Calculated properties

| compound | space group | case | theory | remark | result | measured |
|---|---|---|---|---|---|---|
| TiAgCuSn | F-43m | lattice fixed to that of TiRhCuSn | vdW-DF2 | doubtful | density of electronic states g(E) within roughly 0.2 eV on either side of the Fermi level 1.000 states/eV per atom; Fermi velocity averaged over the Fermi surface 2.251 10⁵ m/s; maximum spin magnetic moment on a single atom 0.000 μ_B | - |
| HfVS<sub>2</sub>Te<sub>2</sub> | P-3m1 | lattice fixed to that of HfSnS<sub>2</sub>Te<sub>2</sub> | DFT-LDA | - | density of electronic states g(E) within roughly 0.2 eV on either side of the Fermi level 0.841 states/eV per atom; spin polarization near the Fermi level 77.24 %; maximum spin magnetic moment on a single atom 1.406 μ_B | - |
| Zr<sub>6</sub>WPt | I4/mmm | -2.4% [110] uniaxial strain | AM05 | - | density of electronic states g(E) within roughly 0.2 eV on either side of the Fermi level 1.135 states/eV per atom | - |
| K<sub>2</sub>AuBr<sub>2</sub>Cl<sub>2</sub> | Cmmm | -1.5% (001) biaxial strain | hybrid DFT (HSE06) | - | density of electronic states g(E) within roughly 0.2 eV on either side of the Fermi level 0.400 states/eV per atom; E<sub>strain</sub> 1.232 meV per atom; average in-plane stress (tensile positive) -0.477 GPa | - |
| Rh2Ga2Sn | P-3m1 | - | vdW-DF | - | density of electronic states g(E) within roughly 0.2 eV on either side of the Fermi level 0.589 states/eV per atom; polycrystalline shear modulus in the Voigt-Reuss-Hill approximation 26.58 GPa; aggregate Young's modulus Y (VRH) 73.06 GPa; C<sub>11</sub> 137.1 GPa; C<sub>12</sub> 67.58 GPa; C<sub>13</sub> 69.21 GPa | - |
| VRh2Cu | Ama2 | on the lattice of VRh2Pt | r²SCAN+D3(BJ)-ATM+SOC | - | density of electronic states g(E) within roughly 0.2 eV on either side of the Fermi level 0.570 states/eV per atom | - |
| Ca<sub>2</sub>MgZn<sub>3</sub> | R-3m | - | r²SCAN+D3(BJ)-ATM | - | density of electronic states g(E) within roughly 0.2 eV on either side of the Fermi level 0.543 states/eV per atom | - |
| Ta3RuN4 | P-3m1 | - | r²SCAN-L | - | density of electronic states g(E) within roughly 0.2 eV on either side of the Fermi level 0.579 states/eV per atom | - |
| TaNi<sub>5</sub> | Cmmm | lattice fixed to that of VNi<sub>5</sub> | MGGAC | - | density of electronic states g(E) within roughly 0.2 eV on either side of the Fermi level 0.719 states/eV per atom | - |
| Mg<sub>6</sub>Cu<sub>2</sub>Pd | P-3m1 | - | rMS-RPBEl | - | density of electronic states g(E) within roughly 0.2 eV on either side of the Fermi level 0.311 states/eV per atom | - |
| ZrAuZn<sub>4</sub> | P6/mmm | - | DFT (PBEsol) | - | density of electronic states g(E) within roughly 0.2 eV on either side of the Fermi level 0.409 states/eV per atom; polycrystalline shear modulus in the Voigt-Reuss-Hill approximation 50.73 GPa; aggregate Young's modulus Y (VRH) 133.8 GPa; C<sub>11</sub> 211.7 GPa; C<sub>12</sub> 76.31 GPa; C<sub>13</sub> 86.18 GPa | - |
| Ta<sub>3</sub>C<sub>2</sub> | P-3m1 | - | DFT-LDA | - | density of electronic states g(E) within roughly 0.2 eV on either side of the Fermi level 0.530 states/eV per atom | - |
| rhombohedral LaFeO3 | R-3c | -1.2% biaxial strain in the (0001) plane | DFT (PBEsol) | - | density of electronic states g(E) within roughly 0.2 eV on either side of the Fermi level 0.550 states/eV per atom; spin polarization near the Fermi level -60.30 %; maximum spin magnetic moment on a single atom 2.388 μ_B | unstrained LaFeO3 (Pnma): ordered moment 4.6 μB (for Fe) |
| ZrPd<sub>2</sub> | Fddd | - | DFT-LDA | - | density of electronic states g(E) within roughly 0.2 eV on either side of the Fermi level 0.371 states/eV per atom | - |
| CoSnSi | F-43m | - | LDA (VWN) | - | density of electronic states g(E) within roughly 0.2 eV on either side of the Fermi level 0.504 states/eV per atom; Fermi velocity averaged over the Fermi surface 6.007 10⁵ m/s | - |
| In4NSb3 | Pmm2 | - | hybrid DFT (HSE06) | - | density of electronic states g(E) within roughly 0.2 eV on either side of the Fermi level 0.079 states/eV per atom | - |
| Hf<sub>2</sub>PbC MAX phase | - | - | SOGGA | - | density of electronic states g(E) within roughly 0.2 eV on either side of the Fermi level 0.382 states/eV per atom | - |
| monoclinic Au2ZnGeS3Te | #8 | - | optPBE-vdW | - | density of electronic states g(E) within roughly 0.2 eV on either side of the Fermi level 0.157 states/eV per atom | - |
| WNb | P4<sub>2</sub>/mmc | - | r²SCAN+SOC | - | density of electronic states g(E) within roughly 0.2 eV on either side of the Fermi level 0.882 states/eV per atom | - |
| Ta<sub>2</sub>Zr<sub>2</sub>MoP<sub>5</sub> | P-6m2 | - | AM05 | - | density of electronic states g(E) within roughly 0.2 eV on either side of the Fermi level 0.589 states/eV per atom | - |
| ZnNbF6 | P312 | - | DFT-LDA | doubtful: a missing or small moment may come from starting with too little spin, or none | density of electronic states g(E) within roughly 0.2 eV on either side of the Fermi level 1.312 states/eV per atom | - |
| CsAuF5 | C2/m | - | HISS | - | density of electronic states g(E) within roughly 0.2 eV on either side of the Fermi level 0.048 states/eV per atom | - |
| SrIn<sub>4</sub> | I4/mmm | lattice fixed to that of KIn<sub>4</sub> | DFT (r2SCAN) | - | density of electronic states g(E) within roughly 0.2 eV on either side of the Fermi level 0.265 states/eV per atom; direction-averaged Drude plasma frequency 4.425 eV; ħω_p,ab 5.050 eV; Drude plasma frequency for light polarized along c 2.785 eV; directionally averaged resistivity–mean free path product 24.72 10⁻¹⁶ Ω m²; in-plane ρλ product 19.58 10⁻¹⁶ Ω m² | - |
| Sc<sub>4</sub>Zn<sub>3</sub>Al | R-3m | - | hybrid DFT (HSE06) | - | density of electronic states g(E) within roughly 0.2 eV on either side of the Fermi level 0.529 states/eV per atom | - |
| LaScC | Pmmn | - | hybrid DFT (HSE06) | - | density of electronic states g(E) within roughly 0.2 eV on either side of the Fermi level 0.548 states/eV per atom | - |
| Mg<sub>4</sub>IrCuSn<sub>2</sub> | P-6m2 | - | DFT (PBEsol) | - | density of electronic states g(E) within roughly 0.2 eV on either side of the Fermi level 0.284 states/eV per atom | - |
| WCoPt | Imm2 | - | hybrid DFT (HSE06) | - | density of electronic states g(E) within roughly 0.2 eV on either side of the Fermi level 0.453 states/eV per atom; Fermi velocity averaged over the Fermi surface 6.602 10⁵ m/s | - |
| SrCu<sub>5</sub> | F-43m | - | WC | - | density of electronic states g(E) within roughly 0.2 eV on either side of the Fermi level 0.575 states/eV per atom | - |
| Ti2TaAl | Fm-3m | - | LAK | - | density of electronic states g(E) within roughly 0.2 eV on either side of the Fermi level 1.033 states/eV per atom; Fermi velocity averaged over the Fermi surface 3.216 10⁵ m/s | - |
| Ga<sub>3</sub>Al<sub>2</sub>AsBi<sub>4</sub> | Imm2 | lattice fixed to that of Ga<sub>3</sub>Al<sub>2</sub>AsSb<sub>4</sub> | hybrid DFT (HSE06) | - | density of electronic states g(E) within roughly 0.2 eV on either side of the Fermi level 0.010 states/eV per atom | - |
| Si<sub>2</sub>GeSn | P3m1 | at 1.5 GPa | OFR2 | - | density of electronic states g(E) within roughly 0.2 eV on either side of the Fermi level 0.105 states/eV per atom | - |
| Ca<sub>2</sub>MgSnN | P4/mmm | - | LDA+SOC | doubtful | density of electronic states g(E) within roughly 0.2 eV on either side of the Fermi level 0.451 states/eV per atom | - |